First-principles data

DFT (r2SCAN) run on O7Pa2Pb2 (space group Fd-3m, cubic) finished: magnetization M = 0.0 μB per atom
r2SCAN+U run on Mg7Ni16O32Sn (space group I-42m, tetragonal) (remark: the magnetic order is undecided) finished: magnetization M = 0.3 μB per atom
r2SCANh run on Ag4ZrIr3(SO4)8 (space group P-1) (remark: the magnetic order is undecided) finished: magnetization M = 0.0 μB per atom
r2SCAN+rVV10 run on HfOTi2 (space group Cmmm, orthorhombic) finished: magnetization M = 0.0 μB per atom
DFT (r2SCAN) run on Ca2PN3 (space group Cmc21) finished: magnetization M = 0.0 μB per atom
DFT (PBEsol) run on KO4PbV (space group Pnma, orthorhombic) finished: magnetization M = 0.0 μB per atom
r2SCANh run on Mg2O24S5Sn2Te (space group P1, triclinic) finished: magnetization M = 0.0 μB per atom
r2SCANh run on 2H-LiNbS2 finished: magnetization M = 0.0 μB per atom
hybrid DFT (HSE06) run on Ca4Nb2O9 (space group P21/c, monoclinic) finished: magnetization M = 0.0 μB per atom
r2SCAN+U run on BGaNi2O5 (space group Pbam, orthorhombic) finished: magnetization M = 0.0 μB per atom
DFT (r2SCAN) run on Mo5NiTa6 (space group Immm, orthorhombic) finished: magnetization M = 0.0 μB per atom
r2SCAN+rVV10 run on O4SnZr (space group I41/a, tetragonal) finished: magnetization M = 0.0 μB per atom